We ran LAK on LuScNiO4 [No. 107] and found that its net spin moment is 0.27 Bohr magnetons per atom.
We ran DFT-PBEsol on CoZn [No. 187] ((0001) in-plane biaxial strain of +2.25%) and found that its lowest zone-centre optic mode frequency (negative when imaginary) is 138.7 cm-1.
We ran DFT-PBE on LaMnCo [No. 74] and found that its lattice parameter a is 5.400 Å, its b-axis length is 5.433 Å, its c is 7.096 Å, its D_calc is 8.064 g/cm^3, its ⟨dNN⟩ is 2.715 Å and its shortest bond length from La to its first coordination sphere is 2.924 Å.
When LaBi2FeO6 [No. 146] is calculated with DFT-PBEsol (remark: doubtful), the average electron effective mass is 3.65 m_0.
When Mg17Eu2Ru4 [No. 121] is calculated with PBE+U, the lattice parameter a is 10.05 Å and the c is 10.06 Å.
We ran PET-OMAD-S (machine-learned potential) on In5AlP2Sb4 [P3m1] and found that its G_Hill is 20.50 GPa, its E_Hill is 53.78 GPa, its elastic constant C11 is 74.77 GPa, its elastic constant C12 is 31.65 GPa, its elastic constant C13 is 31.10 GPa and its elastic constant C33 is 93.73 GPa.
When L10 TiGa [P4/mmm] is calculated with DFT-PBEsol, the lowest zone-centre optic mode frequency (negative when imaginary) is 202.4 cm-1.
We ran PW91 on TiWSi4 [No. 22] and found that its formation enthalpy is -0.40 eV/atom.